[HSE06 on r2SCAN geometries] InGaZnO₄ in a low-density amorphous state at 4.75 g/cm³, Ga atom (neighbours O at 1.83, 1.89 and 1.96 Å; H at 1.57 Å; nearest metal Ga at 3.00 Å; 1.57 Å from the defect) at an O vacancy holding two H (charge +2; as one H on metal and a hydroxyl; the missing O was bonded to 1 Ga and 2 Zn; nearest metals Ga at 1.8 Å, Zn at 2.5 Å, Zn at 2.8 Å, In at 3.1 Å and Ga at 3.7 Å) (remark: such values missed their lab check; a learned potential made the glass): quadrupole coupling C_Q of ⁷¹Ga = 33.1 MHz, field-gradient asymmetry η = 0.71
[r2SCAN with semicore states] amorphous In-Ga-Zn oxide (In:Ga:Zn = 2:2:1), Ga atom (bonded to 4 O at 1.82 to 1.89 Å) (the lower in coupling of 2 such), defect-free, quenched sample 7 (remark: such values missed their lab check; a learned potential made the glass): quadrupole coupling C_Q of ⁷¹Ga = -10.4 MHz
[HSE06 on r2SCAN geometries] a-InGaZnO (In:Ga:Zn = 2:1:1), Ga atom (bonded to 4 O; 3.55 Å from the defect) at an O vacancy holding two H (charge +2; as one H on metal and a hydroxyl; the missing O was bonded to 2 Ga and 1 Zn; nearest metals Ga at 1.8 Å, Ga at 1.9 Å, Zn at 2.1 Å, Ga at 2.5 Å and Ga at 3.7 Å) (remark: such values missed their lab check; a learned potential made the glass): quadrupole coupling C_Q of ⁷¹Ga = 18.4 MHz
[LAK on r2SCAN geometries] a-InGaZnO (In:Ga:Zn = 1:3:6), Ga atom (neighbours O at 1.75, 1.76 and 1.77 Å; nearest metal Zn at 3.01 Å; 2.41 Å from the defect) at an O vacancy (charge +2; the missing O was bonded to 2 Ga and 2 Zn; nearest metals Zn at 2.4 Å, Ga at 2.4 Å, Zn at 2.5 Å, Ga at 3.0 Å and Zn at 3.1 Å) (remark: such values missed their lab check; a learned potential made the glass): quadrupole coupling C_Q of ⁷¹Ga = 66.3 MHz, field-gradient asymmetry η = 0.08
[r2SCAN meta-GGA] a-InGaZnO (In:Ga:Zn = 1:3:2), Ga atom (bonded to 5 O; 3.91 Å from the defect) at an O vacancy holding two H (charge +2; as one H on metal and a hydroxyl; the missing O was bonded to 2 In, 1 Ga and 1 Zn; nearest metals Ga at 1.7 Å, In at 2.2 Å, Zn at 2.6 Å, In at 2.7 Å and Ga at 3.7 Å) (remark: such values missed their lab check; a learned potential made the glass): quadrupole coupling C_Q of ⁷¹Ga = -12.7 MHz, field-gradient asymmetry η = 0.59
[LAK on r2SCAN geometries] Ga₂O₃ (amorphous), Ga atom (bonded to 5 O; 3.52 Å from the defect) at an O vacancy holding one H (charge -1; as H on metal; the missing O was bonded to 3 Ga; nearest metals Ga at 1.7 Å, Ga at 1.9 Å, Ga at 2.2 Å, Ga at 2.7 Å and Ga at 3.2 Å) (remark: such values missed their lab check; a learned potential made the glass; metals trap two of the electrons, and in HSE06 such forms are almost never as stable as charge +1): quadrupole coupling C_Q of ⁷¹Ga = -18.9 MHz
[r2SCAN meta-GGA] amorphous In-Ga-Zn oxide (In:Ga:Zn = 1:1:2), Ga atom (bonded to 4 O; 3.99 Å from the defect) at interstitial H (charge -1; as H on metal; nearest metals Zn at 1.6 Å, Zn at 1.9 Å, Zn at 2.6 Å, Ga at 2.8 Å and Zn at 3.2 Å) (remark: such values missed their lab check; a learned potential made the glass; usually not the lowest form at this charge; the sign means little, as η is near 1): quadrupole coupling C_Q of ⁷¹Ga = 10.8 MHz, field-gradient asymmetry η = 0.95
[r2SCAN with semicore states] a-InGaZnO (In:Ga:Zn = 1:2:1), Ga atom (bonded to 4 O at 1.85 to 1.89 Å), melt-quench model no. 2, without defects (remark: such values missed their lab check; a learned potential made the glass): quadrupole coupling C_Q of ⁷¹Ga = 15.4 MHz